According to r2SCAN meta-GGA, La₂Pt₅Al₃ [Ibam, no. 72] has an atomic volume of 19.5 Å³/atom.

According to r2SCAN+rVV10, Sn₄Sb₃ [R-3m, no. 166] has an average Bader charge of Sn of 0.33 e and an average Bader charge of Sb of -0.44 e.

At the r2SCAN+rVV10 shifted to the HSE06 gap level, ordered Hf₀.₂₅Zr₀.₇₅Se₂ [R-3m, no. 166] shows a RI (long-wavelength limit) of 3.16, an ε_inf of 9.97, a n(589 nm) of 4.33, a static electronic birefringence of 0.608, a Δn(589 nm) of 1.182 and an energy at which direct absorption first reaches 1 per micrometre of 1.78 eV.

According to r2SCAN meta-GGA, HfVIr [Imma] has a shear modulus of 93.5 GPa, an elastic modulus of 247 GPa, a Poisson's ratio ν of 0.32, a density of 14.5 g/cm^3, a bulk modulus −V(∂P/∂V) of 227 GPa and an A^U of 0.57.

At the r2SCAN meta-GGA level, Cs2HfW3O12 [C2] shows an abs(C_Q) for Hf of 531 MHz and a Hf NQR frequency ν_NQR (highest line) of 114 MHz.

At the r2SCAN+rVV10 level, ordered Rb₁.₅Li₀.₅PaS₃ [C2/m, no. 12] shows a shortest Pa–S bond length of 2.75 angstrom, a shortest Li–S bond length of 2.84 angstrom and a shortest Rb–S bond length of 3.27 angstrom.

According to HSE06 hybrid DFT, K3Ce2VSe6 [C2/m] has a calculated energy gap of 1.84 eV.

According to r2SCAN meta-GGA, Y₂CuIn₃ [P3m1, no. 156] has a mean interband ε″ (800–2500 nm) of 22.

According to r2SCAN meta-GGA, CuAuO₂ [C2/m, no. 12] has a ħω_p (intraband, unscreened) of 2.97 eV, a lowest bare plasma energy over all polarisations of 1.14 eV, a position of the lowest plasmon resonance of 7.50 eV, a plasmonic quality factor −ε_1/ε_2 at 633 nm of 0.04, a solar absorptance of an opaque sample of 58 % and a daylight transmittance of a 10 nm film of 51 %.

At the r2SCAN+U level, CoRh₂IrO₈ [P2/m, no. 10] shows a maximum ρλ over the transport axes of 33.4 ×10⁻¹⁶ Ω m² and a current spin polarisation P of -29 %.

According to r2SCAN meta-GGA, PtZn₂Al [Pmmn, no. 59] has a ħω_p (intraband, unscreened) of 6.53 eV, a lowest bare plasma energy over all polarisations of 5.64 eV, a position of the lowest plasmon resonance of 17.02 eV, a plasmonic quality factor −ε_1/ε_2 at 633 nm of 0.10, a solar absorptance of an opaque sample of 35 % and a daylight transmittance of a 10 nm film of 25 %.

According to r2SCAN shifted to the HSE06 gap, Li₂Sc₂TiS₆ [C2/m, no. 12] has a n(589 nm, E ⊥ ab) of 2.78, a refractive index along the a axis at 589 nm of 3.33 and a refractive index n_b at 589 nm of 3.39.